[HSE06+D3(BJ)] ordered SnTe0.25S1.75 (Fmm2): theoretical band-gap energy = 1.11 eV
[GGA-PBEsol] La2Pt3NiSi4 (C222), As_Si defect (site 2 of 3), 1/12 substitution: density of states within about 0.4 eV of the Fermi energy = 0.543 states/eV per atom
[PET-OMat-S (machine-learned potential)] Sc4Ta2BC3 (P1): bulk modulus = 120 GPa
[r²SCAN] TiTaMoCo (F-43m), (110) surface, 4.3 Å film (remark: doubtful): density of states within about 0.2 eV of the Fermi energy = 0.811 states/eV per atom
[r²SCAN] Sc2Zr2O7(010) surface (C2/m), film thickness 8.9 Å: valence band maximum below the vacuum level = 7.11 eV
[GGA-PBEsol] Cs2MgSnS4 (I-42m): bulk modulus = 24 GPa
[r²SCAN] Ca3SiO (Imma), H_O defect, 1/6 substitution: ΔE_sub = 6.53 eV
[GGA-PBEsol] ZrPd14In (P4/mmm), V_Pd⁰ defect (site 1 of 5), 32-atom supercell, referenced to the pure elements: ΔE_f = 1.69 eV